Calculated properties

tetragonal Sc-Os-Al compound ScOs4Al8 (No. 139) by r²SCAN (remark: the magnetic order is undecided) → magnetization M 0.04 μ_B/atom